DFT results

With HSE06, we obtain for the tetragonal (P42/nmc) phase of HfO2 doped with Yb on 12.5% of cation sites, with 3.12% of the O sites vacant for charge compensation (unstressed, disorder represented by a single Hf28Yb4O62 quasirandom cell) (remark: not checked against measurements; the tetragonal cell is distorted, and is tetragonal only on average; nearer to cubic than to tetragonal; 4f levels left out) a calculated VBM–CBM gap (counting any defect levels) of 6.01 eV.
Calculations on HfO2:(La,Mo) in the polar Pca2₁ phase, on 6.25% and 3.12% of cation sites respectively (stress-free boundary conditions, one quasirandom Hf29La2MoO64 simulation cell, whole-cell polarization switching that swaps polar and spacer layers) with HSE06 on r²SCAN+rVV10 geometries (remark: another path to the same state is lower) yield a calculated VBM–CBM gap (at the transition state) of 3.64 eV.